Relaxed structures from a DFT study of EtSH adsorbed on diamond(111), with one H on each top C atom

They can include metastable forms and reference structures, such as a clean host or a free molecule. Learned potentials proposed many of the starting structures, and made any amorphous part.

A slab (C98H38S), relaxed in r2SCAN+rVV10 with the first 48 atoms held:
137
Lattice="10.0616 0 0 -5.0308 8.7136 0 0 0 28" pbc="T T F"
H 1.258 0.726 5
H 3.773 0.726 5
H 6.288 0.726 5
H 8.804 0.726 5
H 0 2.905 5
H 2.515 2.905 5
H 5.031 2.905 5
H 7.546 2.905 5
H -1.258 5.083 5
H 1.258 5.083 5
H 3.773 5.083 5
H 6.288 5.083 5
H -2.515 7.261 5
H 0 7.261 5
H 2.515 7.261 5
H 5.031 7.261 5
C 1.258 0.726 6.101
C 3.773 0.726 6.101
C 6.288 0.726 6.101
C 8.804 0.726 6.101
C 0 2.905 6.101
C 2.515 2.905 6.101
C 5.031 2.905 6.101
C 7.546 2.905 6.101
C -1.258 5.083 6.101
C 1.258 5.083 6.101
C 3.773 5.083 6.101
C 6.288 5.083 6.101
C -2.515 7.261 6.101
C 0 7.261 6.101
C 2.515 7.261 6.101
C 5.031 7.261 6.101
C 0 0 6.615
C 2.515 0 6.615
C 5.031 0 6.615
C 7.546 0 6.615
C -1.258 2.178 6.615
C 1.258 2.178 6.615
C 3.773 2.178 6.615
C 6.288 2.178 6.615
C -2.515 4.357 6.615
C 0 4.357 6.615
C 2.515 4.357 6.615
C 5.031 4.357 6.615
C -3.773 6.535 6.615
C -1.258 6.535 6.615
C 1.258 6.535 6.615
C 3.773 6.535 6.615
C 0 0 8.155
C 2.515 0 8.155
C 5.031 0 8.155
C 7.546 0 8.155
C -1.258 2.178 8.155
C 1.258 2.178 8.155
C 3.773 2.178 8.155
C 6.288 2.178 8.155
C -2.515 4.357 8.155
C 0 4.357 8.155
C 2.515 4.357 8.155
C 5.031 4.357 8.155
C -3.773 6.535 8.155
C -1.258 6.535 8.155
C 1.258 6.535 8.156
C 3.773 6.535 8.155
C 0 1.452 8.668
C 2.515 1.452 8.668
C 5.031 1.452 8.668
C 7.546 1.452 8.668
C -1.258 3.631 8.667
C 1.258 3.631 8.668
C 3.773 3.631 8.668
C 6.288 3.631 8.668
C -2.515 5.809 8.668
C 0 5.809 8.668
C 2.515 5.809 8.668
C 5.031 5.809 8.668
C -3.773 7.987 8.668
C -1.258 7.987 8.668
C 1.258 7.987 8.668
C 3.773 7.987 8.668
C 0 1.452 10.215
C 2.515 1.452 10.216
C 5.031 1.452 10.215
C 7.546 1.452 10.215
C -1.258 3.63 10.215
C 1.258 3.631 10.215
C 3.773 3.631 10.215
C 6.288 3.631 10.215
C -2.516 5.809 10.215
C 0 5.809 10.215
C 2.516 5.809 10.216
C 5.031 5.809 10.214
C -3.774 7.987 10.215
C -1.258 7.987 10.215
C 1.258 7.987 10.216
C 3.773 7.987 10.216
C 1.258 0.726 10.703
C 3.773 0.726 10.702
C 6.289 0.726 10.702
C 8.804 0.726 10.703
C 0 2.904 10.702
C 2.515 2.904 10.703
C 5.03 2.904 10.701
C 7.546 2.904 10.701
C -1.258 5.083 10.7
C 1.258 5.083 10.703
C 3.774 5.083 10.703
C 6.288 5.083 10.702
C -2.516 7.262 10.701
C 0 7.261 10.703
C 2.516 7.261 10.703
C 5.031 7.261 10.704
H 1.257 0.725 11.807
H 3.773 0.726 11.807
H 6.289 0.727 11.807
H 8.804 0.727 11.807
H 0.002 2.902 11.806
H 2.515 2.905 11.807
H 5.028 2.903 11.806
H 7.548 2.901 11.804
H -1.256 5.081 11.806
H 1.257 5.082 11.807
H 3.776 5.084 11.807
H 6.284 5.09 11.805
H -2.519 7.265 11.805
H -0.001 7.261 11.807
H 2.516 7.261 11.808
H 5.034 7.258 11.808
H 6.339 3.677 13.65
H -2.286 5.936 13.723
H -1.203 3.571 13.871
H 8.082 2.148 14.571
C 6.849 3.918 14.585
C -1.864 3.231 14.671
S -3.124 5.729 14.755
H 6.194 3.605 15.4
H -1.375 3.443 15.622

A slab (C98H38S), relaxed in r2SCAN+rVV10 with the first 48 atoms held:
137
Lattice="10.0616 0 0 -5.0308 8.7136 0 0 0 28" pbc="T T F"
H 1.258 0.726 5
H 3.773 0.726 5
H 6.288 0.726 5
H 8.804 0.726 5
H 0 2.905 5
H 2.515 2.905 5
H 5.031 2.905 5
H 7.546 2.905 5
H -1.258 5.083 5
H 1.258 5.083 5
H 3.773 5.083 5
H 6.288 5.083 5
H -2.515 7.261 5
H 0 7.261 5
H 2.515 7.261 5
H 5.031 7.261 5
C 1.258 0.726 6.101
C 3.773 0.726 6.101
C 6.288 0.726 6.101
C 8.804 0.726 6.101
C 0 2.905 6.101
C 2.515 2.905 6.101
C 5.031 2.905 6.101
C 7.546 2.905 6.101
C -1.258 5.083 6.101
C 1.258 5.083 6.101
C 3.773 5.083 6.101
C 6.288 5.083 6.101
C -2.515 7.261 6.101
C 0 7.261 6.101
C 2.515 7.261 6.101
C 5.031 7.261 6.101
C 0 0 6.615
C 2.515 0 6.615
C 5.031 0 6.615
C 7.546 0 6.615
C -1.258 2.178 6.615
C 1.258 2.178 6.615
C 3.773 2.178 6.615
C 6.288 2.178 6.615
C -2.515 4.357 6.615
C 0 4.357 6.615
C 2.515 4.357 6.615
C 5.031 4.357 6.615
C -3.773 6.535 6.615
C -1.258 6.535 6.615
C 1.258 6.535 6.615
C 3.773 6.535 6.615
C 0 0 8.155
C 2.515 0 8.155
C 5.031 0 8.155
C 7.546 0 8.155
C -1.258 2.178 8.155
C 1.258 2.178 8.155
C 3.773 2.178 8.155
C 6.288 2.178 8.155
C -2.515 4.357 8.155
C 0 4.357 8.155
C 2.515 4.357 8.155
C 5.031 4.357 8.155
C -3.773 6.535 8.155
C -1.258 6.535 8.155
C 1.258 6.535 8.156
C 3.773 6.535 8.155
C 0 1.452 8.667
C 2.516 1.452 8.668
C 5.031 1.452 8.668
C 7.546 1.452 8.668
C -1.258 3.631 8.667
C 1.258 3.631 8.668
C 3.773 3.631 8.668
C 6.289 3.631 8.667
C -2.515 5.809 8.668
C 0 5.809 8.668
C 2.515 5.809 8.668
C 5.031 5.809 8.668
C -3.773 7.987 8.668
C -1.258 7.987 8.668
C 1.258 7.987 8.668
C 3.773 7.987 8.668
C 0 1.452 10.214
C 2.516 1.452 10.216
C 5.03 1.452 10.214
C 7.546 1.452 10.215
C -1.257 3.631 10.215
C 1.258 3.631 10.215
C 3.773 3.63 10.215
C 6.288 3.63 10.215
C -2.515 5.809 10.215
C 0 5.809 10.216
C 2.515 5.809 10.216
C 5.03 5.809 10.215
C -3.773 7.987 10.216
C -1.258 7.988 10.216
C 1.258 7.988 10.216
C 3.773 7.987 10.215
C 1.258 0.726 10.702
C 3.773 0.726 10.703
C 6.288 0.726 10.703
C 8.805 0.726 10.7
C 0 2.904 10.701
C 2.516 2.905 10.703
C 5.03 2.904 10.702
C 7.546 2.905 10.7
C -1.258 5.083 10.701
C 1.257 5.083 10.703
C 3.773 5.082 10.703
C 6.289 5.083 10.7
C -2.515 7.261 10.703
C 0 7.261 10.703
C 2.515 7.262 10.703
C 5.031 7.261 10.702
H 1.257 0.727 11.807
H 3.775 0.728 11.807
H 6.282 0.728 11.807
H 8.809 0.724 11.805
H 0.002 2.903 11.805
H 2.517 2.904 11.807
H 5.028 2.899 11.805
H 7.546 2.905 11.805
H -1.258 5.085 11.806
H 1.257 5.082 11.807
H 3.774 5.081 11.807
H 6.288 5.087 11.806
H -2.515 7.261 11.807
H 0 7.262 11.807
H 2.516 7.262 11.807
H 5.03 7.261 11.807
H 7.676 1.44 13.65
H 6.344 3.758 13.728
H -1.117 3.62 13.878
C 7.702 2 14.586
H -0.218 2.265 14.569
C -1.122 2.873 14.675
S 6.141 2.923 14.763
H 7.675 1.272 15.398
H -1.08 3.398 15.629

A slab (C98H38S), relaxed in r2SCAN+rVV10 with the first 48 atoms held:
137
Lattice="10.0616 0 0 -5.0308 8.7136 0 0 0 28" pbc="T T F"
H 1.258 0.726 5
H 3.773 0.726 5
H 6.288 0.726 5
H 8.804 0.726 5
H 0 2.905 5
H 2.515 2.905 5
H 5.031 2.905 5
H 7.546 2.905 5
H -1.258 5.083 5
H 1.258 5.083 5
H 3.773 5.083 5
H 6.288 5.083 5
H -2.515 7.261 5
H 0 7.261 5
H 2.515 7.261 5
H 5.031 7.261 5
C 1.258 0.726 6.101
C 3.773 0.726 6.101
C 6.288 0.726 6.101
C 8.804 0.726 6.101
C 0 2.905 6.101
C 2.515 2.905 6.101
C 5.031 2.905 6.101
C 7.546 2.905 6.101
C -1.258 5.083 6.101
C 1.258 5.083 6.101
C 3.773 5.083 6.101
C 6.288 5.083 6.101
C -2.515 7.261 6.101
C 0 7.261 6.101
C 2.515 7.261 6.101
C 5.031 7.261 6.101
C 0 0 6.615
C 2.515 0 6.615
C 5.031 0 6.615
C 7.546 0 6.615
C -1.258 2.178 6.615
C 1.258 2.178 6.615
C 3.773 2.178 6.615
C 6.288 2.178 6.615
C -2.515 4.357 6.615
C 0 4.357 6.615
C 2.515 4.357 6.615
C 5.031 4.357 6.615
C -3.773 6.535 6.615
C -1.258 6.535 6.615
C 1.258 6.535 6.615
C 3.773 6.535 6.615
C 0 0 8.155
C 2.515 0 8.155
C 5.031 0 8.155
C 7.546 0 8.155
C -1.258 2.178 8.156
C 1.258 2.178 8.156
C 3.773 2.178 8.155
C 6.288 2.178 8.155
C -2.515 4.357 8.155
C 0 4.357 8.156
C 2.515 4.357 8.155
C 5.031 4.357 8.155
C -3.773 6.535 8.155
C -1.258 6.535 8.155
C 1.258 6.535 8.155
C 3.773 6.535 8.155
C 0 1.452 8.668
C 2.515 1.452 8.668
C 5.031 1.452 8.668
C 7.546 1.452 8.668
C -1.258 3.631 8.668
C 1.258 3.631 8.668
C 3.773 3.63 8.667
C 6.289 3.631 8.667
C -2.515 5.809 8.667
C 0 5.809 8.668
C 2.515 5.809 8.668
C 5.031 5.809 8.667
C -3.773 7.988 8.667
C -1.258 7.987 8.667
C 1.258 7.987 8.668
C 3.773 7.987 8.668
C 0 1.452 10.216
C 2.515 1.452 10.216
C 5.031 1.452 10.215
C 7.546 1.452 10.216
C -1.258 3.63 10.216
C 1.258 3.63 10.216
C 3.773 3.63 10.214
C 6.289 3.63 10.215
C -2.515 5.809 10.215
C 0 5.809 10.216
C 2.515 5.809 10.215
C 5.031 5.809 10.215
C -3.773 7.988 10.214
C -1.257 7.988 10.214
C 1.258 7.987 10.215
C 3.773 7.988 10.215
C 1.258 0.726 10.704
C 3.773 0.726 10.703
C 6.288 0.726 10.703
C 8.804 0.726 10.703
C 0 2.904 10.703
C 2.516 2.904 10.703
C 5.031 2.904 10.702
C 7.546 2.904 10.703
C -1.258 5.083 10.703
C 1.258 5.083 10.703
C 3.773 5.082 10.701
C 6.288 5.083 10.7
C -2.515 7.262 10.7
C 0 7.261 10.702
C 2.516 7.261 10.701
C 5.031 7.262 10.701
H 1.256 0.722 11.808
H 3.772 0.725 11.807
H 6.288 0.726 11.807
H 8.806 0.724 11.808
H 0 2.903 11.807
H 2.516 2.905 11.807
H 5.029 2.903 11.806
H 7.546 2.905 11.807
H -1.258 5.083 11.807
H 1.258 5.083 11.807
H 3.772 5.079 11.805
H 6.289 5.082 11.805
H -2.514 7.267 11.804
H -0.001 7.262 11.807
H 2.514 7.263 11.806
H 5.035 7.268 11.805
H -3.48 6.489 13.73
H 3.905 6.468 13.683
H 5.182 4.293 13.904
H 3.573 4.18 14.623
C 4.394 6.175 14.615
C 4.548 4.669 14.709
S 5.966 7.084 14.766
H 3.784 6.561 15.433
H 5.001 4.38 15.658

A slab (C98H38S), relaxed in r2SCAN+rVV10 with the first 48 atoms held:
137
Lattice="10.0616 0 0 -5.0308 8.7136 0 0 0 28" pbc="T T F"
H 1.258 0.726 5
H 3.773 0.726 5
H 6.288 0.726 5
H 8.804 0.726 5
H 0 2.905 5
H 2.515 2.905 5
H 5.031 2.905 5
H 7.546 2.905 5
H -1.258 5.083 5
H 1.258 5.083 5
H 3.773 5.083 5
H 6.288 5.083 5
H -2.515 7.261 5
H 0 7.261 5
H 2.515 7.261 5
H 5.031 7.261 5
C 1.258 0.726 6.101
C 3.773 0.726 6.101
C 6.288 0.726 6.101
C 8.804 0.726 6.101
C 0 2.905 6.101
C 2.515 2.905 6.101
C 5.031 2.905 6.101
C 7.546 2.905 6.101
C -1.258 5.083 6.101
C 1.258 5.083 6.101
C 3.773 5.083 6.101
C 6.288 5.083 6.101
C -2.515 7.261 6.101
C 0 7.261 6.101
C 2.515 7.261 6.101
C 5.031 7.261 6.101
C 0 0 6.615
C 2.515 0 6.615
C 5.031 0 6.615
C 7.546 0 6.615
C -1.258 2.178 6.615
C 1.258 2.178 6.615
C 3.773 2.178 6.615
C 6.288 2.178 6.615
C -2.515 4.357 6.615
C 0 4.357 6.615
C 2.515 4.357 6.615
C 5.031 4.357 6.615
C -3.773 6.535 6.615
C -1.258 6.535 6.615
C 1.258 6.535 6.615
C 3.773 6.535 6.615
C 0 0 8.155
C 2.515 0 8.155
C 5.031 0 8.155
C 7.546 0 8.155
C -1.258 2.178 8.155
C 1.258 2.178 8.155
C 3.773 2.178 8.155
C 6.288 2.178 8.155
C -2.515 4.357 8.155
C 0 4.357 8.156
C 2.515 4.357 8.156
C 5.031 4.357 8.155
C -3.773 6.535 8.155
C -1.258 6.535 8.155
C 1.258 6.535 8.156
C 3.773 6.535 8.155
C 0 1.452 8.668
C 2.515 1.452 8.668
C 5.031 1.452 8.668
C 7.546 1.452 8.668
C -1.258 3.631 8.668
C 1.258 3.631 8.668
C 3.773 3.631 8.668
C 6.289 3.63 8.667
C -2.515 5.809 8.667
C 0 5.809 8.668
C 2.515 5.809 8.668
C 5.031 5.809 8.667
C -3.773 7.987 8.667
C -1.258 7.987 8.667
C 1.258 7.987 8.668
C 3.773 7.987 8.668
C 0 1.452 10.215
C 2.515 1.452 10.215
C 5.031 1.452 10.215
C 7.546 1.452 10.216
C -1.258 3.631 10.216
C 1.257 3.631 10.216
C 3.773 3.631 10.216
C 6.289 3.63 10.215
C -2.515 5.809 10.214
C 0 5.809 10.216
C 2.515 5.809 10.216
C 5.031 5.809 10.215
C -3.773 7.987 10.214
C -1.257 7.987 10.214
C 1.257 7.987 10.216
C 3.773 7.987 10.215
C 1.258 0.726 10.701
C 3.773 0.726 10.7
C 6.288 0.726 10.703
C 8.804 0.726 10.702
C 0 2.904 10.703
C 2.515 2.904 10.703
C 5.031 2.904 10.702
C 7.546 2.905 10.703
C -1.258 5.083 10.704
C 1.257 5.083 10.703
C 3.773 5.083 10.703
C 6.289 5.082 10.7
C -2.515 7.261 10.701
C 0 7.261 10.703
C 2.515 7.261 10.703
C 5.031 7.261 10.7
H 1.256 0.728 11.805
H 3.776 0.727 11.805
H 6.288 0.726 11.807
H 8.804 0.727 11.807
H 0 2.904 11.807
H 2.515 2.903 11.807
H 5.032 2.904 11.807
H 7.546 2.905 11.807
H -1.26 5.087 11.808
H 1.256 5.083 11.807
H 3.774 5.083 11.807
H 6.29 5.079 11.804
H -2.51 7.256 11.804
H -0.004 7.26 11.808
H 2.516 7.261 11.807
H 5.031 7.261 11.806
H -2.453 8.661 13.651
H 6.381 6.274 13.751
H 5.1 8.541 13.947
H 0.736 1.304 14.649
C -2.908 8.366 14.598
C 0.72 0.214 14.734
S -2.825 6.552 14.751
H 2.773 0.016 15.396
H -4.749 8.658 15.695
